Calculated properties

When Ge2HfO8Si (Cmmm) is calculated with r²SCAN, the density ρ is 6.848 g/cm³, the average nearest-neighbour interatomic distance is 1.861 Å, the lattice constant a is 6.209 Å, the b is 6.387 Å, the lattice constant c is 5.869 Å and the average distance from the Hf site to its 6 nearest neighbors is 2.037 Å.

When Al5MoNiTi (P2) is calculated with r²SCAN, the density ρ is 4.819 g/cm³, the average nearest-neighbour interatomic distance is 2.625 Å, the lattice constant a is 4.858 Å, the b is 5.298 Å, the lattice constant c is 5.000 Å and the lattice angle β of the conventional cell is 115.4 °.

When AgCu4Rh3 (Cm) is calculated with r²SCAN, the density ρ is 10.53 g/cm³, the average nearest-neighbour interatomic distance is 2.598 Å, the lattice constant a is 18.06 Å, the b is 2.676 Å, the lattice constant c is 4.512 Å and the lattice angle β of the conventional cell is 103.9 °.

When Tl2HgSnS4 (C2) is calculated with r²SCAN, the density ρ is 6.467 g/cm³, the average nearest-neighbour interatomic distance is 2.573 Å, the lattice constant a is 10.25 Å, the b is 8.147 Å, the lattice constant c is 6.848 Å and the lattice angle β of the conventional cell is 129.7 °. When Tl2HgSnS4 (tetragonal, I-42m) is measured, the density is 6.876 g/cm³ (calculated from X-ray cell).

When Ba4BiPS (I4mm) is calculated with HSE06, the density ρ is 4.686 g/cm³, the average nearest-neighbour interatomic distance is 3.100 Å, the lattice constant a is 5.741 Å, the lattice constant c is 17.66 Å and the average distance from the S site to its 5 nearest neighbors is 2.951 Å.

We ran r²SCAN on Pb2YZn (P4/nmm) and found that its density ρ is 9.468 g/cm³, its average nearest-neighbour interatomic distance is 3.043 Å, its lattice constant a is 4.476 Å, its lattice constant c is 9.954 Å and its average distance from the Pb site to its 8 nearest neighbors is 3.174 Å.

When S2SeTeZr2 (Pmc21) is calculated with r²SCAN+D3(BJ), the density ρ is 4.795 g/cm³, the average nearest-neighbour interatomic distance is 2.631 Å, the lattice constant a is 3.777 Å, the b is 6.520 Å, the lattice constant c is 12.74 Å and the average distance from the Zr site to its 6 nearest neighbors is 2.681 Å.

When CaO6Pb2Ru (R3) (R3 ordering, 71% unlike pairs) is calculated with r²SCAN, the density ρ is 7.710 g/cm³ and the average nearest-neighbour interatomic distance is 2.081 Å.